Computed values

crystal	space group	functional	remark	electron effective mass [electron masses]
ordered Al0.5Ga0.5PTe3Se	P1	DFT (LDA)	-	0.54
ordered MgHf0.5Ti0.5N2	P2/m	DFT-r2SCAN	doubtful	0.44
Hf2N4Zr	C2/m	r2SCAN-L	-	0.61
Cu2MgSe4Si	I-42m	BEEF-vdW	-	0.12